{"compound": "the gas-phase reaction Al(CH3CH(CH3)O)(CH3)2 + SiCl(OSiH3)3 → Al(CH3CH(CH3)O)(CH3)Cl + Si(CH3)(OSiH3)3", "system": "second reactant: a molecular model of a chloride; surface modeled: silica", "method": "ωB97M-V//ωB97X-D3(BJ)", "remark": "not checked against measurements; the pair has a much lower bound form, so the molecule may stay on the site instead", "heat of reaction ΔH at 298 K [kJ/mol]": -76.0, "ΔG of reaction at 100 °C and 1 bar [kJ/mol]": -62.6, "ΔG of reaction at 200 °C and 1 bar [kJ/mol]": -60.1, "ΔG of reaction at 300 °C and 1 bar [kJ/mol]": -57.7, "ΔG of reaction at 400 °C and 1 bar [kJ/mol]": -55.5}